{"compound": "NbNSe", "space_group": "Pmmn, no. 59", "method": "r²SCAN", "density [g/cc]": 5.31, "energy relative to competing phases [meV/atom]": 24, "DOS(EF) [per eV per atom]": 0.014}
{"compound": "LaCoSn", "space_group": "Pnma", "method": "GGA-PBE", "density [g/cc]": 7.82, "energy relative to competing phases [meV/atom]": 85, "cohesive energy (E_coh) [eV per atom]": 4.59, "DOS(EF) [per eV per atom]": 0.63}
{"compound": "AgZr", "space_group": "Cmcm, no. 63", "method": "r²SCAN", "density [g/cc]": 8.30, "energy relative to competing phases [meV/atom]": 141, "cohesive energy (E_coh) [eV per atom]": 4.26, "DOS(EF) [per eV per atom]": 0.82}
{"compound": "MnPt3", "space_group": "P63/mmc", "method": "r²SCAN", "density [g/cc]": 17.65, "energy relative to competing phases [meV/atom]": 72, "cohesive energy (E_coh) [eV per atom]": 5.51, "DOS(EF) [per eV per atom]": 0.83}
{"compound": "CaFe2PtO6", "space_group": "C2/c", "method": "r²SCAN", "density [g/cc]": 5.98, "energy relative to competing phases [meV/atom]": 35, "cohesive energy (E_coh) [eV per atom]": 5.12}
{"compound": "Ba2CuO4", "space_group": "I4/mmm", "method": "r²SCAN", "density [g/cc]": 6.44, "cohesive energy (E_coh) [eV per atom]": 4.69, "DOS(EF) [per eV per atom]": 0.34}
{"compound": "CuPtLa", "space_group": "P6_3/mmc, no. 194", "method": "r²SCAN", "density [g/cc]": 10.22, "energy relative to competing phases [meV/atom]": 36, "cohesive energy (E_coh) [eV per atom]": 5.31, "DOS(EF) [per eV per atom]": 0.59}
{"compound": "iron(III) oxide (Fe2O3)", "space_group": "C2/m, no. 12", "method": "r²SCAN", "density [g/cc]": 4.87, "cohesive energy (E_coh) [eV per atom]": 5.22, "experimental value": "Fe2O3 (R-3c): cohesive energy = 5.04 eV per atom (heats of formation); Fe2O3 (α, R-3c): density = 5.24 g/cm³ (mineral)"}
{"compound": "zinc ferrite (ZnFe2O4)", "space_group": "R-3m, no. 166", "method": "r²SCAN+U", "density [g/cc]": 5.08, "energy relative to competing phases [meV/atom]": 124, "experimental value": "ZnFe2O4 (franklinite, spinel, Fd-3m): density = 5.3 g/cm³ (specific gravity of natural mineral)"}
{"compound": "ScLa3O6", "space_group": "R3, no. 146", "method": "r²SCAN", "density [g/cc]": 5.90, "energy relative to competing phases [meV/atom]": 102, "cohesive energy (E_coh) [eV per atom]": 6.94}
{"compound": "Tl2IBr", "space_group": "P4/mmm", "method": "r²SCAN+rVV10", "density [g/cc]": 6.51, "cohesive energy (E_coh) [eV per atom]": 2.70}
{"compound": "Lu4B2O9", "space_group": "P2_1/c, no. 14", "method": "r²SCAN", "density [g/cc]": 8.48, "energy relative to competing phases [meV/atom]": 26, "cohesive energy (E_coh) [eV per atom]": 7.17}
{"compound": "Ru2Mn2Pb3O12", "space_group": "P-4m2, no. 115", "method": "r²SCAN+rVV10", "density [g/cc]": 8.31, "energy relative to competing phases [meV/atom]": 160, "cohesive energy (E_coh) [eV per atom]": 4.74, "DOS(EF) [per eV per atom]": 0.10}
{"compound": "Cs2AgBiF6", "space_group": "I4/m", "method": "r²SCAN+rVV10", "density [g/cc]": 5.78, "cohesive energy (E_coh) [eV per atom]": 3.78}
{"compound": "iron(III) fluoride (FeF3)", "space_group": "P4/mbm, no. 127", "method": "r²SCAN+U", "density [g/cc]": 3.38, "energy relative to competing phases [meV/atom]": 6, "experimental value": "FeF3 (R-3c): density = 3.52 g/cm³ (293 K)"}
{"compound": "NiBiAg2LiO5", "space_group": "C2/m, no. 12", "method": "r²SCAN+U", "density [g/cc]": 7.09, "energy relative to competing phases [meV/atom]": 11}
{"compound": "InCsF3", "space_group": "Fm-3m, no. 225", "method": "r²SCAN", "density [g/cc]": 4.88, "energy relative to competing phases [meV/atom]": 43, "cohesive energy (E_coh) [eV per atom]": 3.87}
{"compound": "Gd2Y4O9", "space_group": "C2/m", "method": "GGA-PBE", "density [g/cc]": 6.33, "energy relative to competing phases [meV/atom]": 40, "cohesive energy (E_coh) [eV per atom]": 6.98}
{"compound": "TiLaAsO", "space_group": "P4/nmm, no. 129", "method": "r²SCAN", "density [g/cc]": 5.87, "cohesive energy (E_coh) [eV per atom]": 5.83, "DOS(EF) [per eV per atom]": 0.538}
{"compound": "TiRhLiO4", "space_group": "Ima2, no. 46", "system": "no spin", "method": "r²SCAN", "density [g/cc]": 4.99, "cohesive energy (E_coh) [eV per atom]": 5.55, "experimental value": "TiRhLiO4 (spinel, Fd-3m): density = 4.94 g/cm³ (X-ray)"}
{"compound": "KHgBi", "space_group": "P63/mmc", "method": "r²SCAN", "density [g/cc]": 6.70, "cohesive energy (E_coh) [eV per atom]": 1.58, "DOS(EF) [per eV per atom]": 0.07}
{"compound": "Au4ICl7", "space_group": "P1, no. 1", "method": "r²SCAN", "density [g/cc]": 5.19, "energy relative to competing phases [meV/atom]": 10, "cohesive energy (E_coh) [eV per atom]": 2.35}
{"compound": "BaHfSiO5", "space_group": "P-1", "method": "r²SCAN", "density [g/cc]": 6.48, "cohesive energy (E_coh) [eV per atom]": 6.83}
{"compound": "SnLa2Te3", "space_group": "Pccm, no. 49", "method": "HSEsol", "density [g/cc]": 7.09, "energy relative to competing phases [meV/atom]": 81}